Simulation summary

formula, space group, method, result
hexagonal LaNaSn, P63/mmc, DFT (r2SCAN), density ρ 5.07 g cm⁻³; energy relative to competing phases -43 meV/atom; crystal binding energy relative to isolated atoms 3.43 eV/atom; DOS at EF 0.09 per eV per atom
ZnInAsSe, Pmn21, DFT (r2SCAN), density ρ 5.41 g cm⁻³; energy relative to competing phases 32 meV/atom; crystal binding energy relative to isolated atoms 2.90 eV/atom